Crystal, Symmetry, Case, Method, Θ_D (elastic) [K]
Al1 Au2 Ba1 Ga1, "Pmm2, orthorhombic", 1/1 superlattice, MACE-MPA-0 (machine-learned potential), 192.0
ordered Ta0.5Nb0.5Ir3, "P-6m2, hexagonal", 1/1 superlattice, PET-OMat-S (machine-learned potential), 393.1
Lu2 Nb1 O8 Ta1, "C2, monoclinic", 1/1 superlattice, SevenNet-l3i5+D3(BJ) (machine-learned potential), 410.6
Al3 Pt3 Ti2, "R-3m, rhombohedral", 1/1 superlattice, PBEsol, 379.2
LaAgIn3, I4mm, -, PBEsol, 212.2
Al2 Cr1 Mo1 Nb2 V2, "Pm, monoclinic", 1/1 superlattice, SevenNet-0 (machine-learned potential), 400.5
C1 Cd1 Hf1 Zr1, "Amm2, orthorhombic", 1/1 superlattice, PET-OMat-S (machine-learned potential), 350.1
Ag1 Ca2 Mg1, "P2_1/m, monoclinic", -, PET-MAD-S 1.6 (machine-learned potential), 222.5